Calculated properties

Compound	Space group	Case	Theory	Remark	Result
cubic CdTe	-	Cl–In defect pair (Cl_Te–In_Cd)	HSE06 hybrid DFT	-	metastable trap level Et − Ev (2+/+) 1.07 eV; metastable trap depth Ec − Et (2+/+) 0.44 eV; metastable trap level Et − Ev (+/0) 0.90 eV; metastable trap depth Ec − Et (+/0) 0.61 eV
LiBa₂N (001)	P4₂/nmc, no. 137	top layer BaN, then Ba	r2SCAN+rVV10	-	scalar surface stress ½ Tr f (positive if tensile) 0.8 N/m
InAl3As4	P-43m	(210) surface, ending in half a plane of InAl over As, from the bulk band edges	HSE06 hybrid DFT	-	conduction band minimum below the vacuum level 3.49 eV
Na2PbI4	Cmmm	Te on I's site, site 4g at 0.24 0 0	r2SCAN+rVV10 with HSE06 band edges	-	PL band width W(300 K) for electron capture by the 0 state 0.36 eV
Rb₃Pr₃P₄S₁₆	P-1, no. 2	Rb vacancy, site 2i at 0.11 0.19 0.25	r2SCAN+rVV10 with HSE06 band edges	further charges may be stable	no-phonon line energy for electron trapping by the defect in charge state 0 2.43 eV; reorganization energy for electron capture by the q = 0 defect 0.70 eV; mean energy of the phonons coupled to electron capture by a center of charge 0 37 meV; HR factor S, lower limit (e⁻ capture, charge state 0) 18.8; classical electron capture barrier ΔEb (initial charge 0) 1.08 eV; PL band maximum ħω_max for radiative capture of a CBM electron in charge state 0 1.73 eV
BaGe4O9	P321	interstitial H, in the growth that favours it most	r2SCAN with HSE06 band edges	further charges may be stable	defect formation energy ΔHD,q (q = +1, EF = EV) -2.42 eV; defect formation energy ΔHD,q (q = -1, EF = EV) 6.26 eV
MgZn₃O₄	Pmn2₁, no. 31	-	r2SCAN meta-GGA	-	formation enthalpy -1.95 eV per atom
Ba₂YAlO₅ (100)	P2₁/c, no. 14	top layer O, then Ba, from the bulk band edges	r2SCAN meta-GGA	-	ionisation energy 5.99 eV